Calculated properties

crystal; system; method; shortest C–Te bond length, q = +2 [Å]; shortest C–Te bond length, q = +1 [Å]; shortest C–Te bond length, q = 0 [Å]; shortest C–Te bond length, q = -1 [Å]
trigonal tellurium; C_{i} center; DD-RSH-CAM; 2.05; 2.05; 2.05; 2.04